When an O atom (neighbours Zn at 1.97 Å (which has 5 O), In at 2.06 Å (5 O), In at 2.06 Å (5 O)) in amorphous InGaZnO4 of low density (5.24 g/cm³) (defect-free, quenched sample 2, 1 eV broadening, energy scale calibrated to ZnO's measured peak) is calculated with r²SCAN with half a core hole (remark: such values missed their lab check; a learned potential made the glass), the photon energy of the 5th of 5 absorption maxima at the oxygen K edge is 545.2 eV.